DFT results

Calculations on AgIr (space group P4/mmm) with MACE-MPA-0 (machine-learned potential) (remark: doubtful: the cell and its end members may not have kept one structure) yield a ΔH_mix from the Fm3̄m end members Ir and Ag of 570.0 meV per atom.